Simulation summary

r2SCAN meta-GGA run on non-crystalline InGaZnO₄ formed by cooling at 270 kelvin per picosecond, O atom (bonded to 1 In, 1 Ga and 1 Zn; 2.48 Å from the defect) at an O vacancy holding one H (charge -1; as H on metal; the missing O was bonded to 2 In and 2 Ga; nearest metals Ga at 2.1 Å, In at 2.4 Å, Ga at 2.4 Å, In at 2.8 Å and In at 3.2 Å) (remark: such values missed their lab check; a learned potential made the glass; it may ionize in a larger cell; metals trap two of the electrons, and in HSE06 such forms are almost never as stable as charge +1; includes a lasting rearrangement of the glass) finished: ¹⁷O QCC (C_Q) = 4.96 MHz, EFG asymmetry parameter η = 0.43